Simulation summary

| Compound | Functional | Remark | Mean coordination by solid-angle shells | Mean bond length by solid-angle shells [Å] |
|---|---|---|---|---|
| Co82Zr18 amorphous alloy | r²SCAN | a learned potential made the glass; the density missed its lab check | 12.430 | 2.63 |
| Cu38Pt29Y21Zr12 amorphous alloy | r²SCAN | a learned potential made the glass; the density missed its lab check | 11.533 | 2.893 |
| Cu51Nb23Si26 amorphous alloy | r²SCAN | a learned potential made the glass; the density missed its lab check | 11.970 | 2.666 |
| B14Fe68Ga12Zr6 amorphous alloy | r²SCAN | a learned potential made the glass; the density missed its lab check | 12.120 | 2.557 |
| Co75W5Y20 amorphous alloy | r²SCAN | a learned potential made the glass; the density missed its lab check | 12.085 | 2.735 |